Computed values

## MgGeO2 (C2/m)
HSE06@PBE results
calculated smallest direct gap: 3.710 eV

## Ga5ScN6 (#8)
DFT (PBEsol) results
calculated smallest direct gap: 2.145 eV